First-principles data

[HSE06] beryllium silicon nitride (Pmc2_1): theoretical E_g (direct) = 6.98 eV
[HSE06] CuZn2(PO4)2 (I4cm): theoretical E_g (direct) = 4.24 eV
[HSE06] Ba2NbMoO6 (P63/mmc): theoretical E_g (direct) = 1.35 eV, calculated density = 6.69 g/cm^3, E_compound − E_competing phases = 27 meV per atom
[HSE06] C6 Cl1 La2 N6 O6 Rb1 (P6_3/m): theoretical E_g (direct) = 6.03 eV
[r2SCAN] wurtz-kesterite Ag2ZnSiS4: theoretical E_g (direct) = 2.37 eV [expt.: band gap = 3.28 eV (monoclinic, direct)]
[HSE06] Al1 In1 S6 Si2 (R3): theoretical E_g (direct) = 3.11 eV
[HSE06] Fe3 La1 O6 (C2): theoretical E_g (direct) = 3.15 eV
[HSE06] Ag1 F1 K1 N1 O3 (P2_12_12_1): theoretical E_g (direct) = 4.28 eV
[HSE06] Sr2ReO4 (P4/n): theoretical E_g (direct) = 2.24 eV, calculated density = 6.01 g/cm^3, E_compound − E_competing phases = -5 meV per atom
[r2SCAN] Au1 B1 Ge2 O6 (C2/c): theoretical E_g (direct) = 2.07 eV
[r2SCAN+U+rVV10] Ge1 Mn1 O6 Te1 (P6_322): theoretical E_g (direct) = 2.83 eV
[HSE06] Mg2TcO4 (Imm2): theoretical E_g (direct) = 3.24 eV